Simulation summary

Ge5SiN8 (space group I-4), neutral Si interstitial, 28-atom cell by HSE06@PBE → computed widest gap in the density of states around EF 2.073 eV, computed energy gap between occupied and unoccupied states 2.073 eV